r²SCAN predicts that Rh2Zr13 in P-1, triclinic has a distance between the nearest zirconium and rhodium atoms of 2.64 Å and a minimum Zr–Zr interatomic distance of 2.89 Å.
r2SCAN shifted to the HSE06 gap gives BaTcP2O8 in C2/m, monoclinic a photon energy hν at the 1 per micron onset of direct absorption of 3.62 eV, a calculated blueshift of the absorption onset from the bandgap of 0.26 eV, a photon energy hν at the 10 per micron onset of direct absorption of 3.93 eV, an α_dir(589 nm) of 0.00 per μm and a photovoltaic efficiency limit of a 0.5 μm film from direct optical transitions of 0.9 %.
r2SCAN shifted to the HSE06 gap gives VAgF6 in C2/m, monoclinic a calculated blueshift of the absorption onset from the bandgap of 0.02 eV, a photon energy hν at the 10 per micron onset of direct absorption of 2.33 eV, an α_dir(589 nm) of 0.00 per μm and a photovoltaic efficiency limit of a 0.5 μm film from direct optical transitions of 17.0 %.
r²SCAN predicts that Ba2CoAuN in P4/mmm has a distance between the nearest cobalt and nitrogen atoms of 1.79 Å, a distance between the nearest barium and nitrogen atoms of 2.88 Å and a distance between the nearest barium and gold atoms of 3.39 Å.
r2SCAN+U+rVV10 predicts that VAgRb2Br6 in C2/m, monoclinic has a formation energy from the elements of -1.3 eV atom⁻¹.
r2SCAN+rVV10 shifted to the HSE06 gap predicts that SnBa2S5 in P2_1/c, monoclinic has a refractive index for 589 nm light polarised parallel to the c-axis of 2.38, a RI at 589 nm (along b) of 2.41 and a refractive index at 589 nm normal to the bc plane of 2.51.
r²SCAN gives ordered Ca3Mg0.5Zn0.5 in I4/mmm, tetragonal a bulk modulus K of 22 GPa.
r²SCAN predicts that Ga8PtY2 in P4/mmm, tetragonal has a Fermi-level DOS projected onto Y 4d orbitals (per eV per Y atom) of 0.40, a Fermi-level DOS projected onto Pt 5d orbitals (per eV per Pt atom) of 0.19, a Fermi-level DOS projected onto Ga 4s orbitals (per eV per Ga atom) of 0.079 and a Fermi-level DOS projected onto Ga 4p orbitals (per eV per Ga atom) of 0.24.
r2SCAN+U predicts that CoBaO2Br in Cmcm, orthorhombic has an electron effective mass along the c axis of 0.85 m0 and a conduction-band effective mass along a of 4.0 m0.
r²SCAN gives Pd5Sc6Sb in Cmmm, orthorhombic an interband imaginary permittivity ε″ at 3 eV of 6.6 and an interband imaginary permittivity ε″ at 5 eV of 13.
HSE06 gives KRaGdWO6 in F-43m a calculated minimum vertical gap between the valence and conduction bands of 3.87 eV and a calculated band gap in the presence of spin-orbit coupling of 3.83 eV.
r²SCAN gives Au4HfMg3 in P4/mmm, tetragonal (remark: metallic, and in good metals electrons carry most of the heat) a ratio of bulk modulus to shear modulus of 2.78, a speed of sound (longitudinal) of 3.52 km s⁻¹, a transverse speed of sound of 1.74 km s⁻¹, a mean sound velocity vm of 1.95 km s⁻¹, a Debye temperature θD of 222 K and a minimal lattice thermal conductivity (k_min) of 0.57 W m⁻¹ K⁻¹.
r2SCAN+rVV10 predicts that NHXeSF11As in P-1, triclinic has a V/N of 13 Å^3/atom.
r2SCAN+rVV10 shifted to the HSE06 gap predicts that C4H4O2 in P21 has a long-wavelength limit of the optical refractive index n∞ of 1.69, an ε∞ of 2.87, a real refractive index (589 nm) of 1.73, a long-wavelength birefringence of 0.345, a refractive-index anisotropy at 589 nm of 0.376 and an Abbe number Vd of 31.
r²SCAN predicts that GaPdEr in Pnma, orthorhombic has a (ρλ)_max (worst transport axis) of 24.0 ×10⁻¹⁶ Ω m².
r²SCAN gives Ag2HF3 in P-1, triclinic a hole effective mass mh* at 16° from [010] of 4.1 m0, a mh* (21° from a*) of 5.8 m0 and a mh at 3° to the (001) plane normal of 47 m0.
r2SCAN+rVV10 predicts that C16H19ClFN in P-1, triclinic has a formation energy from the elements of -0.2 eV atom⁻¹.
r2SCAN+rVV10 gives Ag3KTe2 in C2/m, monoclinic a formation energy from the elements of -0.4 eV atom⁻¹.
r²SCAN gives Sn4PtRhCa2 in Amm2, orthorhombic a V/N of 23 Å^3/atom.
HSE06 predicts that CrSc6O12 in R-3, rhombohedral has a calculated minimum vertical gap between the valence and conduction bands of 1.98 eV and a calculated band gap in the presence of spin-orbit coupling of 1.92 eV.
r²SCAN predicts that full-Heusler MnCo2Sb has a perceptual lightness L* of 75, a CIELAB red-green coordinate a* of -6, a CIE 1976 b* coordinate of -3 and a chroma C* of 6.
r²SCAN gives Sc4Sb2TeSe in P2/m, monoclinic a ħω_p (intraband, unscreened) of 3.96 eV, a smallest principal value of unscreened ħω_p of 3.86 eV, a position of the lowest plasmon resonance of 16.50 eV, a solar absorptance αs (opaque) of 59 %, a visible light transmittance of a 10 nm film of 43 % and a spectral extent of optical hyperbolicity of 0.00 eV.
r2SCAN+rVV10 predicts that C20H36Sn2 in P-1, triclinic has a hull distance of 126 meV/atom, a cohesion energy of 4.30 eV atom⁻¹, a theoretical density of 1.70 g/cm3 and a formation energy E_f calculated with spin–orbit coupling (SOC) of -0.074 eV atom⁻¹.
r²SCAN gives Cu2PdCoSc4 in R-3m, rhombohedral a V/N of 17 Å^3/atom.
r2SCAN+rVV10 shifted to the HSE06 gap gives Cd2SrCs3Br9 in P-3m1, trigonal a long-wavelength limit of the optical refractive index n∞ of 1.82, an ε∞ of 3.32, a real refractive index (589 nm) of 1.87, a long-wavelength birefringence of 0.003, a refractive-index anisotropy at 589 nm of 0.005 and an Abbe number Vd of 24.
r²SCAN gives Zn2YSr in P4/mmm, tetragonal a formation energy from the elements of -0.2 eV atom⁻¹.
r²SCAN gives Pd2Mg2Sr in I4/mmm, tetragonal an ε1 at 633 nm of -11 and an ε2 at 633 nm of 11.
r2SCAN+rVV10 predicts that C15H24Cl2FeN24O8 in R3, rhombohedral has a hull distance of 527 meV/atom, a cohesion energy of 4.27 eV atom⁻¹ and a theoretical density of 1.87 g/cm3.
r²SCAN predicts that BePt2Nb in P4/mmm, tetragonal has a Bader partial charge averaged over Nb sites of 1.16 e, a Bader partial charge averaged over Pt sites of -1.39 e and a Bader partial charge averaged over Be sites of 1.63 e.
r²SCAN predicts that Ru7Ti4Ge6 in Im-3m, cubic has a DOS at the Fermi level of 0.10 per eV per atom.
r²SCAN gives CsAsBrF3 in P-1, triclinic a Bader volume averaged over Cs sites of 37.7 Å³, a Bader volume averaged over As sites of 16.3 Å³, a Bader volume averaged over Br sites of 42.3 Å³ and a Bader volume averaged over F sites of 16.3 Å³.
r²SCAN predicts that Rh12Ca2Si7 in P-6, hexagonal has a Fermi-level DOS projected onto Ca 3d orbitals (per eV per Ca atom) of 0.19, a Fermi-level DOS projected onto Rh 4d orbitals (per eV per Rh atom) of 0.55 and a Fermi-level DOS projected onto Si 3p orbitals (per eV per Si atom) of 0.26.